Calculated properties

Crystal & Symmetry & Functional & Atomic volume [Å³ per atom] \\
\hline
monoclinic C$_{3}$IN & P2$_{1}$/m & r2SCAN+D4+SOC & 21.4 \\
Sr8CoIrAu2 & I4/mmm & DFT (PBEsol) & 32.8 \\